- BN (F-43m), complex of O at the N position and Si at the B position, charge +1, spin 1/2, about Cs symmetry, nucleus: B with 4 N at 1.55 to 1.57 Å, 2.39 Å from the atom with the most spin, mean of 2 alike: DD-PBE0 on HSE06 geometries (remark: this charge is never the stable one) ¹¹B isotropic HFCC 16.7 MHz, ¹¹B anisotropic hyperfine constant b (A∥ = a + 2b) 1.90 MHz, Voronoi spin population of the atom 0.020 electrons